{"formula": "Zr₆MnSb₂", "sg": "P6̄2m", "xc": "DFT (r2SCAN)", "Zr 4d PDOS per atom integrated over occupied states": 3.2, "occupied Zr 4d band center relative to the Fermi level [eV]": -1.63, "Mn 3d PDOS per atom integrated over occupied states": 5.7, "occupied Mn 3d band center relative to the Fermi level [eV]": -2.51, "Sb 5s PDOS per atom integrated over occupied states": 1.5, "occupied Sb 5s band center relative to the Fermi level [eV]": -10.21}